DFT results

We ran HSE06 on interstitial oxygen near the interface between amorphous ZrO2 and the underlying amorphous Al2O3 (in amorphous Al2O3, 0.9 Å away from interface 1, relaxed coordination 2 × Al + 1 × Zr in charge state +2 and 3 × Al in charge state -2) (remark: one site in one model; a metastable level; the defect moves or rebonds away from this site; not converged with the cell's size; this method missed its lab check; includes rebonding) and found that its Franck–Condon (vertical) transition level from charge +1 to 0, above Ev of a-ZrO2 is 2.67 eV, its relaxation energy after the vertical transition from charge +1 to 0 is 1.69 eV and its configuration coordinate displacement ΔQ for the +1/0 transition is 4.2 amu^½ Å.